[r²SCAN+rVV10] Rh(111) on KMgF3(110) (cubic perovskite structure): interface spacing = 2.19 angstrom
[r²SCAN+rVV10] ZnO(10−10) with a Cu(001) overlayer: interface spacing = 2.02 angstrom
[r²SCAN+rVV10] Al(001) on TiO2(101) (anatase structure): interface spacing = 2.05 angstrom
[r²SCAN+rVV10] α-silicon nitride-type Si3N4(10−10) with a Fe(110) overlayer: interface spacing = 1.77 angstrom
[r²SCAN+rVV10] LiGaO2(010) with an Ag(001) overlayer: interface spacing = 2.03 angstrom
[r²SCAN+rVV10] TiO2-terminated BaTiO3(001) with a Cu(001) overlayer: interface spacing = 2.02 angstrom
[r²SCAN+rVV10] NaTaO3(010) with an Ag(001) overlayer: interface spacing = 2.22 angstrom
[r²SCAN+rVV10] Al(111) on LiCl(110) (rock salt structure): interface spacing = 2.93 angstrom
[r²SCAN+rVV10] La2SiO5(100) with a Co(0001) overlayer: interface spacing = 1.75 angstrom
[r²SCAN+rVV10] YF3(111) with a TiN(001) overlayer: interface spacing = 1.97 angstrom
[r²SCAN+rVV10] NiGe(011) with a Mo(110) overlayer: interface spacing = 1.93 angstrom
[r²SCAN+rVV10] PbF2(111) with an Au(001) overlayer: interface spacing = 2.44 angstrom